DFT results

Crystal	Symmetry	Case	Functional	Result
rhombohedral Mg6As3Bi	R-3m	-	GGA-PBEsol	lowest optical phonon at the zone centre (negative if imaginary) -56.08 cm⁻¹
monoclinic PtGeNi2Si4	Pm	on the lattice of PtPdNi2Si4	GGA-PBEsol	density of states within about 0.2 eV of the Fermi level 0.443 states/eV per atom